Simulation summary

Q: What does DFT-HSE06 give for Sr2Pt4CuAl3 (P-4m2)?
A: The density of states within about 0.4 eV of the Fermi level is 0.376 states/eV per atom.

Task: estimate the DFT-r2SCAN result for V_Co⁰ in Co4 Cu1 Ta1 (F-43m) (24-atom simulation cell).
Answer: density of states within about 0.4 eV of the Fermi level 0.796 states/eV per atom, spin polarisation near the Fermi level -46.22 %, net spin moment of the cell 20.83 μB and largest spin moment on one atom 1.668 μB

Q: What does rMS-RPBEl give for ordered WGe0.5Si1.5 (P21/m)?
A: The density of states within about 0.4 eV of the Fermi level is 0.143 states/eV per atom.

Q: What does DFT-PBEsol give for Ba2 Ca1 Mg3 (P4/mmm)?
A: The density of states within about 0.4 eV of the Fermi level is 0.930 states/eV per atom.

Q: What does DFT (LDA) give for Ga_Co in cubic Laves phase TiCo2 (6.25% Ga-doped)?
A: The density of states within about 0.4 eV of the Fermi level is 1.404 states/eV per atom.

Q: What does optB86b-vdW give for V_La⁰ (next to 3 Bi and 3 Te) in Bi3 La8 Se1 Te4 (R-3m) (32-atom simulation cell)?
A: The density of states within about 0.4 eV of the Fermi level is 0.532 states/eV per atom.

Q: What does r2SCAN+D4 give for In3 Sb1 Te6 (Pm)?
A: The density of states within about 0.4 eV of the Fermi level is 0.244 states/eV per atom.

Q: What does DFT-r2SCAN give for Cu substituting for Si in La2Ni2GeSi (P4mm) (1 in 4)?
A: The density of states within about 0.4 eV of the Fermi level is 0.714 states/eV per atom.

Task: estimate the r2SCAN+SOC result for Ga_B in B6 Y1 (Pm-3m) (1 in every 24 substituted).
Answer: density of states within about 0.4 eV of the Fermi level 0.123 states/eV per atom

Q: What does DFT-HSE06 give for As1 Ge5 (C2/m)?
A: The density of states within about 0.4 eV of the Fermi level is 0.393 states/eV per atom.

Task: estimate the DFT-HSE06 result for Cu_Mg in Mg1 Sb2 Zr1 (P-3m1) (1 in every 9 substituted).
Answer: density of states within about 0.4 eV of the Fermi level 0.246 states/eV per atom

Q: What does rev-vdW-DF2 give for Au4 Ba2 Sb1 Sn3 (C222)?
A: The density of states within about 0.4 eV of the Fermi level is 0.435 states/eV per atom.

Q: What does r2SCAN+SOC give for C2 Ta1 Zr1 (R-3m)?
A: The density of states within about 0.4 eV of the Fermi level is 0.247 states/eV per atom.

Q: What does BLYP give for Al_Ga⁰ (site 1 of 3) in Al1 Ga4 Pd3 Y2 (P-4m2) (30-atom simulation cell)?
A: The density of states within about 0.4 eV of the Fermi level is 0.513 states/eV per atom.

Q: What does BLYP give for Ni_i⁰ in Al9 Cu4 Ni2 (P-3m1) (45-atom simulation cell)?
A: The density of states within about 0.4 eV of the Fermi level is 0.232 states/eV per atom.

Q: What does rMS-RPBEl give for Pb_Sb in Co1 Sb1 Zn1 (F-43m) (1 in every 8 substituted)?
A: The density of states within about 0.4 eV of the Fermi level is 0.720 states/eV per atom.

Task: estimate the DFT-r2SCAN result for a neutral Ba vacancy in BaHfAs2 (P63/mmc) (32-atom cell).
Answer: density of states within about 0.4 eV of the Fermi level 0.246 states/eV per atom

Q: What does optB88-vdW give for F substituting for C in Ti4ZnGeC2 (P-6m2) (1 in 8)?
A: The density of states within about 0.4 eV of the Fermi level is 0.529 states/eV per atom.

Q: What does DFT (LDA) give for C_N in antiperovskite Fe3PtN (12.5% C-doped)?
A: The density of states within about 0.4 eV of the Fermi level is 1.098 states/eV per atom, the spin polarisation near the Fermi level is -23.78 %, the net spin moment of the cell is 56.36 μB and the largest spin moment on one atom is 2.145 μB.

Q: What does DFT-HSE06 give for Al3 Mo1 Ti4 (Cm)?
A: The density of states within about 0.4 eV of the Fermi level is 0.544 states/eV per atom.

Q: What does DFT-HSE06 give for Cu2 La1 Sb1 Sn1 (Cmme)?
A: The density of states within about 0.4 eV of the Fermi level is 0.129 states/eV per atom.

Q: What does LDA+U give for Ta2V3W (R-3m) (remark: doubtful: the average over energy may be far from the value at the Fermi level itself, and can even change the other way)?
A: The density of states within about 0.4 eV of the Fermi level is 0.763 states/eV per atom.

Task: estimate the DFT-PBEsol result for Ga_Ge in Ge1 Ir1 Ti1 (P-62c) (1 in every 12 substituted) (remark: doubtful: the average over energy may be far from the value at the Fermi level itself, and can even change the other way).
Answer: density of states within about 0.4 eV of the Fermi level 0.461 states/eV per atom

Q: What does DFT-r2SCAN give for N_C (next to 3 Hf and 1 Ta) in C4 Hf1 Si2 Ta1 (P3m1) (25% N-doped)?
A: The density of states within about 0.4 eV of the Fermi level is 0.227 states/eV per atom.

Task: estimate the DFT-HSE06 result for Cu1 Ge1 Ni6 (P-6m2) (remark: doubtful: the cells may be in different spin or electronic states, so their differences needn't come from the stated change).
Answer: density of states within about 0.4 eV of the Fermi level 0.390 states/eV per atom, spin polarisation near the Fermi level -33.07 % and largest spin moment on one atom 0.687 μB

Q: What does DFT-r2SCAN give for Hg_Au (site 3 of 4) in Au9 Cu1 In2 (P4/mmm) (1 in every 18 substituted)?
A: The density of states within about 0.4 eV of the Fermi level is 0.306 states/eV per atom.

Q: What does r2SCAN-L give for V_Mg⁰ in Mg1 Zr3 (Pmmn) (32-atom simulation cell)?
A: The density of states within about 0.4 eV of the Fermi level is 1.187 states/eV per atom.

Task: estimate the r2SCAN+rVV10 result for Pt substituting for Ti in orthorhombic LaTiO3 (Pnma) (1 in 8).
Answer: density of states within about 0.4 eV of the Fermi level 0.410 states/eV per atom

Task: estimate the DFT-HSE06 result for Sn substituting for Zn in Sc2ZnAl3 (P63/mmc) (1 in 6).
Answer: density of states within about 0.4 eV of the Fermi level 0.523 states/eV per atom

Task: estimate the DFT-HSE06 result for MgZr3Ir2NiAl2 (Amm2).
Answer: density of states within about 0.4 eV of the Fermi level 0.519 states/eV per atom

Q: What does DFT-PBEsol give for Ca_i⁰ in Ca2 Mg5 Y1 (I4/mmm) (32-atom simulation cell)?
A: The density of states within about 0.4 eV of the Fermi level is 0.705 states/eV per atom.

Q: What does WC give for Mg2Pt2ZnIn (P-4m2) (remark: doubtful)?
A: The density of states within about 0.4 eV of the Fermi level is 0.403 states/eV per atom.